Computed values

[rev-vdW-DF2] As2Ge3Te6 (P63mc): formation energy = -0.05 eV/atom
[r2SCAN+rVV10] O28Sr11Ti8Y (Cm): formation energy = -3.47 eV/atom
[DFT (r2SCAN)] FeGeSc (P-62m): formation energy = -0.57 eV/atom
[DFT (r2SCAN)] GaMn2O6 (Pbcn): formation energy = -1.83 eV/atom
[r2SCAN+rVV10] As10Fr3Ga13 (Pm-3), non-spin-polarized: formation energy = -0.38 eV/atom
[DFT-PBEsol] Sc4Ru3Sn (P4/mmm): formation energy = -0.56 eV/atom
[DFT (r2SCAN)] Li2N9Sc3Zr5 (P2/m): formation energy = -1.87 eV/atom
[hybrid DFT (HSE06)] Cr3GaO6 (R3): formation energy = -2.24 eV/atom
[DFT (r2SCAN)] CaO2Sr (P4/mmm): formation energy = -3.05 eV/atom
[DFT (r2SCAN)] CdNiO7Ti2 (Cmcm): formation energy = -2.25 eV/atom
[DFT (r2SCAN)] LiSr2ReO6 (I4/m): formation energy = -2.58 eV/atom
[DFT (r2SCAN)] Nb2Al (P42/mnm): formation energy = -0.35 eV/atom
[DFT (r2SCAN)] AcRhSi3 (C2/m): formation energy = -0.72 eV/atom
[DFT (r2SCAN)] Au2C6Cl4Ti9 (P-31m): formation energy = -1.13 eV/atom
[r2SCAN+U] 2H delafossite CoCuO2: formation energy = -1.06 eV/atom
[r2SCAN+rVV10] Bi4InK5S9Te (R3m): formation energy = -0.94 eV/atom
[hybrid DFT (HSE06)] As4BeGa2Si (I-4): formation energy = -0.37 eV/atom
[DFT (r2SCAN)] CaLu2O4 (P4122): formation energy = -3.60 eV/atom
[DFT (r2SCAN)] BO2Sc3 (P63/mmc): formation energy = -2.11 eV/atom
[r2SCAN+rVV10] RaLaYSnOS (P4/nmm): formation energy = -2.19 eV/atom
[DFT (r2SCAN)] MgRu3 (P-3m1): formation energy = 0.09 eV/atom
[DFT (r2SCAN)] magnesite (magnesium carbonate): formation energy = -2.21 eV/atom [lab value: formation enthalpy -266 kcal/mol (298 K)]
[DFT (r2SCAN)] VFe2Zn (Fm-3m): formation energy = 0.03 eV/atom
[DFT (r2SCAN)] C3Te2Zr4 (P-3m1): formation energy = -0.95 eV/atom